{"compound": "AsBrV", "system": "free-standing 2D crystal, biaxially strained in plane by +2%", "method": "DFT (PBE)", "density of electronic states g(E) within roughly 0.2 eV on either side of the Fermi level [states/eV per atom]": 0.710, "near-E_F spin polarization [%]": -33.82, "ΔE vs. the undeformed cell [meV/atom]": 7.841, "average in-plane stress σ_2D (+ tensile, − compressive) [N/m]": 1.549}
{"compound": "InSn", "space_group": "P63/mmc", "system": "-0.5% biaxial strain in the (11-20) plane", "method": "DFT (PBEsol)", "remark": "doubtful", "density of electronic states g(E) within roughly 0.2 eV on either side of the Fermi level [states/eV per atom]": 0.552, "avg. Fermi velocity v_F [10⁵ m/s]": 10.75}